{"compound": "CrIn2Te4", "space_group": "P-3m1", "system": "at 300 kelvin", "method": "r2SCAN+rVV10", "cubic force at classical thermal amplitudes (% of harmonic)": 23, "percent of heat-carrying phonon scattering due to four-phonon processes": 11, "percentage contribution of tunneling to thermal conductivity": 1}
{"compound": "copper(II) molybdate-III", "space_group": "P-1", "system": "at 300 kelvin", "method": "r2SCAN", "cubic force at classical thermal amplitudes (% of harmonic)": 15, "percent of heat-carrying phonon scattering due to four-phonon processes": 14, "percentage contribution of tunneling to thermal conductivity": 6}